Crystal  Space group  Functional  Result
W3Ta13  Amm2  DFT-r2SCAN  relative width of the superconducting gap distribution on the Fermi surface (r2SCAN functional) 30 %; coherence length ξ of the defect-free superconductor calculated with the r2SCAN functional 92 nm; London penetration depth λL in the clean limit 35 nm; twice the first moment of the Eliashberg function α²F(ω) in r2SCAN 171 meV²; α²F-weighted log-average phonon energy from r2SCAN 13.0 meV
Ga5Pd3Er2  Cmc2_1  DFT-r2SCAN  relative width of the superconducting gap distribution on the Fermi surface (r2SCAN functional) 36 %; coherence length ξ of the defect-free superconductor calculated with the r2SCAN functional 441 nm; intrinsic London penetration depth calculated with r²SCAN 63 nm; twice the first moment of the Eliashberg function α²F(ω) in r2SCAN 83 meV²; α²F-weighted log-average phonon energy from r2SCAN 9.1 meV
CdNi2Er2  P4/mbm  DFT-r2SCAN  relative width of the superconducting gap distribution on the Fermi surface (r2SCAN functional) 38 %; coherence length ξ of the defect-free superconductor calculated with the r2SCAN functional 352 nm; intrinsic London penetration depth calculated with r²SCAN 64 nm; twice the first moment of the Eliashberg function α²F(ω) in r2SCAN 88 meV²; α²F-weighted log-average phonon energy from r2SCAN 11.4 meV
AlTi4CO2  P6_3/mmc  DFT-r2SCAN  relative width of the superconducting gap distribution on the Fermi surface (r2SCAN functional) 53 %; coherence length ξ of the defect-free superconductor calculated with the r2SCAN functional 79 nm; intrinsic London penetration depth calculated with r²SCAN 83 nm; twice the first moment of the Eliashberg function α²F(ω) in r2SCAN 903 meV²; α²F-weighted log-average phonon energy from r2SCAN 34.8 meV
Ga8Ag3Na3  Immm  DFT-r2SCAN  relative width of the superconducting gap distribution on the Fermi surface (r2SCAN functional) 33 %; coherence length ξ of the defect-free superconductor calculated with the r2SCAN functional 669 nm; intrinsic London penetration depth calculated with r²SCAN 54 nm; twice the first moment of the Eliashberg function α²F(ω) in r2SCAN 98 meV²; α²F-weighted log-average phonon energy from r2SCAN 10.9 meV
Ta3Si2  P4/mbm  DFT-r2SCAN  relative width of the superconducting gap distribution on the Fermi surface (r2SCAN functional) 38 %; coherence length ξ of the defect-free superconductor calculated with the r2SCAN functional 87 nm; London penetration depth λL in the clean limit 61 nm; twice the first moment of the Eliashberg function α²F(ω) in r2SCAN 294 meV²; α²F-weighted log-average phonon energy from r2SCAN 15.5 meV
Ti4WC5  R-3m  DFT-r2SCAN  relative width of the superconducting gap distribution on the Fermi surface (r2SCAN functional) 108 %; coherence length ξ of the defect-free superconductor calculated with the r2SCAN functional 137 nm; intrinsic London penetration depth calculated with r²SCAN 62 nm; twice the first moment of the Eliashberg function α²F(ω) in r2SCAN 1016 meV²; ω_log 23.8 meV
Zr3Ta2C5  R-3m  DFT-r2SCAN  relative width of the superconducting gap distribution on the Fermi surface (r2SCAN functional) 27 %; coherence length ξ of the defect-free superconductor calculated with the r2SCAN functional 172 nm; intrinsic London penetration depth calculated with r²SCAN 48 nm; twice the first moment of the Eliashberg function α²F(ω) in r2SCAN 1197 meV²; α²F-weighted log-average phonon energy from r2SCAN 30.4 meV
ordered Hf1.5Zr0.5N  C2/m  DFT-r2SCAN  relative width of the superconducting gap distribution on the Fermi surface (r2SCAN functional) 43 %; coherence length ξ of the defect-free superconductor 96 nm; intrinsic London penetration depth calculated with r²SCAN 73 nm; twice the first moment of the Eliashberg function α²F(ω) in r2SCAN 445 meV²; α²F-weighted log-average phonon energy from r2SCAN 18.4 meV
μ-Ni6Ta7  -  DFT-r2SCAN  relative width of the superconducting gap distribution on the Fermi surface (r2SCAN functional) 60 %; coherence length ξ of the defect-free superconductor calculated with the r2SCAN functional 203 nm; London penetration depth λL in the clean limit 94 nm; twice the first moment of the Eliashberg function α²F(ω) in r2SCAN 172 meV²; α²F-weighted log-average phonon energy from r2SCAN 16.6 meV
Zr5MgN6  C2/m  DFT-r2SCAN  relative width of the superconducting gap distribution on the Fermi surface (r2SCAN functional) 41 %; coherence length ξ of the defect-free superconductor calculated with the r2SCAN functional 95 nm; intrinsic London penetration depth calculated with r²SCAN 44 nm; twice the first moment of the Eliashberg function α²F(ω) in r2SCAN 1089 meV²; α²F-weighted log-average phonon energy from r2SCAN 32.8 meV; Jd (clean limit) 54 MA/cm²
Zr3Co3Ga  Cmcm  DFT-r2SCAN  relative width of the superconducting gap distribution on the Fermi surface (r2SCAN functional) 34 %; coherence length ξ of the defect-free superconductor calculated with the r2SCAN functional 298 nm; London penetration depth λL in the clean limit 71 nm; twice the first moment of the Eliashberg function α²F(ω) in r2SCAN 163 meV²; α²F-weighted log-average phonon energy from r2SCAN 15.8 meV
HoCoGe3  Cmmm  DFT-r2SCAN  relative width of the superconducting gap distribution on the Fermi surface (r2SCAN functional) 109 %; coherence length ξ of the defect-free superconductor calculated with the r2SCAN functional 125 nm; intrinsic London penetration depth calculated with r²SCAN 67 nm; twice the first moment of the Eliashberg function α²F(ω) in r2SCAN 189 meV²; α²F-weighted log-average phonon energy from r2SCAN 13.2 meV
NbHfC2  R-3m  DFT-r2SCAN  relative width of the superconducting gap distribution on the Fermi surface (r2SCAN functional) 34 %; coherence length ξ of the defect-free superconductor calculated with the r2SCAN functional 98 nm; intrinsic London penetration depth calculated with r²SCAN 43 nm; twice the first moment of the Eliashberg function α²F(ω) in r2SCAN 1286 meV²; α²F-weighted log-average phonon energy from r2SCAN 30.8 meV
Sc4AsSe3  Pm-3m  DFT-r2SCAN  relative width of the superconducting gap distribution on the Fermi surface (r2SCAN functional) 78 %; coherence length ξ of the defect-free superconductor calculated with the r2SCAN functional 378 nm; intrinsic London penetration depth calculated with r²SCAN 47 nm; twice the first moment of the Eliashberg function α²F(ω) in r2SCAN 184 meV²; α²F-weighted log-average phonon energy from r2SCAN 17.1 meV
Zr4Zn2O  C2/m  DFT-r2SCAN  relative width of the superconducting gap distribution on the Fermi surface (r2SCAN functional) 47 %; coherence length ξ of the defect-free superconductor calculated with the r2SCAN functional 37 nm; intrinsic London penetration depth calculated with r²SCAN 73 nm; twice the first moment of the Eliashberg function α²F(ω) in r2SCAN 275 meV²; α²F-weighted log-average phonon energy from r2SCAN 14.5 meV; Jd (clean limit) 51 MA/cm²
Zr3Hf4N8  C2/m  DFT-r2SCAN  relative width of the superconducting gap distribution on the Fermi surface (r2SCAN functional) 78 %; coherence length ξ of the defect-free superconductor calculated with the r2SCAN functional 256 nm; intrinsic London penetration depth calculated with r²SCAN 41 nm; twice the first moment of the Eliashberg function α²F(ω) in r2SCAN 997 meV²; α²F-weighted log-average phonon energy from r2SCAN 31.6 meV
TiSc2N3  I4/mmm  DFT-r2SCAN  relative width of the superconducting gap distribution on the Fermi surface (r2SCAN functional) 319 %; coherence length ξ of the defect-free superconductor calculated with the r2SCAN functional 506 nm; intrinsic London penetration depth calculated with r²SCAN 47 nm; λep⟨(ħω)²⟩ 841 meV²; α²F-weighted log-average phonon energy from r2SCAN 34.7 meV
CoTcLa6  P-31m  DFT-r2SCAN  relative width of the superconducting gap distribution on the Fermi surface (r2SCAN functional) 26 %; coherence length ξ of the defect-free superconductor 70.4 nm; intrinsic London penetration depth calculated with r²SCAN 97 nm; twice the first moment of the Eliashberg function α²F(ω) in r2SCAN 70 meV²; α²F-weighted log-average phonon energy from r2SCAN 7.8 meV
RhSrGe2  Cmcm  DFT-r2SCAN  relative width of the superconducting gap distribution on the Fermi surface (r2SCAN functional) 36 %; coherence length ξ of the defect-free superconductor calculated with the r2SCAN functional 149 nm; intrinsic London penetration depth calculated with r²SCAN 57 nm; λep⟨(ħω)²⟩ 133 meV²; α²F-weighted log-average phonon energy from r2SCAN 10.7 meV
Zr6ON5  C2/m  DFT-r2SCAN  relative width of the superconducting gap distribution on the Fermi surface (r2SCAN functional) 39 %; coherence length ξ of the defect-free superconductor calculated with the r2SCAN functional 23 nm; intrinsic London penetration depth calculated with r²SCAN 45 nm; twice the first moment of the Eliashberg function α²F(ω) in r2SCAN 1269 meV²; α²F-weighted log-average phonon energy from r2SCAN 26.8 meV; Jd (clean limit) 219 MA/cm²
Cu3Pm  P6_3/mmc  DFT-r2SCAN  relative width of the superconducting gap distribution on the Fermi surface (r2SCAN functional) 63 %; coherence length ξ of the defect-free superconductor calculated with the r2SCAN functional 247 nm; London penetration depth λL in the clean limit 57 nm; twice the first moment of the Eliashberg function α²F(ω) in r2SCAN 79 meV²; α²F-weighted log-average phonon energy from r2SCAN 7.9 meV
Al3FeSi2  Pbcn  DFT-r2SCAN  relative width of the superconducting gap distribution on the Fermi surface (r2SCAN functional) 40 %; coherence length ξ of the defect-free superconductor calculated with the r2SCAN functional 160 nm; intrinsic London penetration depth calculated with r²SCAN 89 nm; twice the first moment of the Eliashberg function α²F(ω) in r2SCAN 473 meV²; α²F-weighted log-average phonon energy from r2SCAN 26.0 meV
ScC  Pnma  DFT-r2SCAN  relative width of the superconducting gap distribution on the Fermi surface (r2SCAN functional) 67 %; coherence length ξ of the defect-free superconductor calculated with the r2SCAN functional 252 nm; intrinsic London penetration depth calculated with r²SCAN 127 nm; twice the first moment of the Eliashberg function α²F(ω) in r2SCAN 795 meV²; α²F-weighted log-average phonon energy from r2SCAN 36.7 meV
Ti3InN2  P6_3/mmc  DFT-r2SCAN  relative width of the superconducting gap distribution on the Fermi surface (r2SCAN functional) 46 %; coherence length ξ of the defect-free superconductor calculated with the r2SCAN functional 29 nm; London penetration depth λL in the clean limit 90 nm; twice the first moment of the Eliashberg function α²F(ω) in r2SCAN 1093 meV²; α²F-weighted log-average phonon energy from r2SCAN 32.6 meV
beta-Ta  P4_2/mnm  DFT-r2SCAN  relative width of the superconducting gap distribution on the Fermi surface (r2SCAN functional) 28 %; coherence length ξ of the defect-free superconductor calculated with the r2SCAN functional 51 nm; intrinsic London penetration depth calculated with r²SCAN 136 nm; twice the first moment of the Eliashberg function α²F(ω) in r2SCAN 128 meV²; ω_log 11.9 meV
Ga3Cu  Immm  DFT-r2SCAN  relative width of the superconducting gap distribution on the Fermi surface (r2SCAN functional) 41 %; coherence length ξ of the defect-free superconductor calculated with the r2SCAN functional 424 nm; intrinsic London penetration depth calculated with r²SCAN 34 nm; twice the first moment of the Eliashberg function α²F(ω) in r2SCAN 130 meV²; α²F-weighted log-average phonon energy from r2SCAN 11.4 meV
Ni3LaSi2  P6_3/mmc  DFT-r2SCAN  relative width of the superconducting gap distribution on the Fermi surface (r2SCAN functional) 49 %; coherence length ξ of the defect-free superconductor calculated with the r2SCAN functional 320 nm; intrinsic London penetration depth calculated with r²SCAN 52 nm; twice the first moment of the Eliashberg function α²F(ω) in r2SCAN 203 meV²; α²F-weighted log-average phonon energy from r2SCAN 13.9 meV
OsLa3  Pnma  DFT-r2SCAN  relative width of the superconducting gap distribution on the Fermi surface (r2SCAN functional) 30 %; coherence length ξ of the defect-free superconductor calculated with the r2SCAN functional 13 nm; intrinsic London penetration depth calculated with r²SCAN 192 nm; twice the first moment of the Eliashberg function α²F(ω) in r2SCAN 73 meV²; α²F-weighted log-average phonon energy from r2SCAN 5.0 meV
NbZrC2  R-3m  DFT-r2SCAN  relative width of the superconducting gap distribution on the Fermi surface (r2SCAN functional) 32 %; coherence length ξ of the defect-free superconductor 88 nm; intrinsic London penetration depth calculated with r²SCAN 44 nm; twice the first moment of the Eliashberg function α²F(ω) in r2SCAN 1287 meV²; α²F-weighted log-average phonon energy from r2SCAN 32.3 meV
V2BC  Cmcm  DFT-r2SCAN  relative width of the superconducting gap distribution on the Fermi surface (r2SCAN functional) 144 %; coherence length ξ of the defect-free superconductor calculated with the r2SCAN functional 57 nm; intrinsic London penetration depth calculated with r²SCAN 59 nm; twice the first moment of the Eliashberg function α²F(ω) in r2SCAN 1128 meV²; α²F-weighted log-average phonon energy from r2SCAN 32.3 meV
Dy2Pd2Ga  Immm  DFT-r2SCAN  relative width of the superconducting gap distribution on the Fermi surface (r2SCAN functional) 78 %; coherence length ξ of the defect-free superconductor calculated with the r2SCAN functional 571 nm; intrinsic London penetration depth calculated with r²SCAN 57 nm; λep⟨(ħω)²⟩ 67.4 meV²; α²F-weighted log-average phonon energy from r2SCAN 9.9 meV